First-principles data

compound  symmetry  functional  lattice parameter along the a axis [Å]  unit-cell parameter b [Å]  unit-cell parameter c [Å]  calculated density [g/cm³]  average distance from each atom to its closest neighbor [Å]  average distance from Mg to its 4 nearest neighbors [Å]
ordered Cd₀.₅Mg₀.₅O  P1  DFT (r2SCAN)  3.367  5.868  5.963  5.038  2.024  1.977